| compound | space group | theory | remark | ΔH_mix from the Im-3m end members V and Ta [meV per atom] |
|---|---|---|---|---|
| V3Ta | Fm-3m | PBE | doubtful: it includes the strain energy of another functional's geometry | 44.43 |
| VTa | Pm-3m | r2SCAN | doubtful: it includes the strain energy of another functional's geometry | 22.86 |